Computed values

Task: estimate the anisotropic Eliashberg theory in PBEsol result for ZrSiTe [P4/nmm].
Answer: superconducting temperature by anisotropic Eliashberg theory 0.0 K